Calculated properties

At the harmonic transition-state theory on rev-vdW-DF2 level, the bond-breaking step HCOOH* → CHOH* + oxygen adatom on ruthenium (10-15) with a preadsorbed C2H5 density of 5.9 nm⁻² (1.35 nm² surface supercell) (remark: this method missed its lab check on clean surfaces' barriers; the layer rearranges into a higher form than its reference, and a lower one may exist; the layer rearranges into a lower form than its reference; the layer has a lower arrangement that the search missed; the search may have missed a lower arrangement of the layer) shows a log10 kb (s⁻¹ per site, unit coverages) at 300 °C of -1.1.
At the harmonic transition-state theory on RPBE//rev-vdW-DF2 level, the bond-breaking step Ir(CH2CHCH2)3* → Ir(CH2CHCH2)2(CH2CCH2)* + hydrogen adatom on iridium (111) with a preadsorbed CH3C density of 5.0 nm⁻² (1.61 nm² surface supercell) (remark: the barrier may be too low, as DFT didn't follow the whole path) shows a log10 kb (s⁻¹ per site, unit coverages) at 300 °C of 9.9.
At the harmonic transition-state theory on optB88-vdW//rev-vdW-DF2 level, the reaction Al(dmap)I2* → Al(dmap)I* + I* on Al/Ni-terminated NiAl(110) (dmap: 1-dimethylamino-2-propoxide) (remark: the same calculation in rev-vdW-DF2 missed its lab check on barriers; the barrier may be too low, as DFT didn't follow the whole path) shows a log10 kb (s⁻¹ per site, unit coverages) at 300 °C of 6.7.
At the harmonic transition-state theory on r²SCAN+rVV10//rev-vdW-DF2 level, the Rh(cod)(Cp)* + O* → Rh(cyclo-CH2CH2CHCHCH2CHCHCH)(Cp)* + OH* step on Rh(100) (cod: 1,5-cyclooctadiene) (remark: the same calculation in rev-vdW-DF2 missed its lab check on barriers; an adsorbate's ring lies on the surface, and has nearly left its metal; a lower path, on which other bonds change too, may exist) shows a log10 kb (s⁻¹ per site, unit coverages) at 300 °C of -18.7.